First-principles data

sodium zinc lead antimonide NaZnPbSb [F-43m] by DFT-PBEsol -> isotropic aggregate VP 2.548 km/s, transverse elastic wave velocity in the polycrystal 0.841 km/s, Debye temperature from elastic constants 96.09 K